DFT results

Task: estimate the HSE06 result for Fe substituting for Ta in TaSi2 (P3212) (1 in 9) (remark: doubtful: it includes the strain energy of another functional's geometry).
Answer: substitution energy 3.35 eV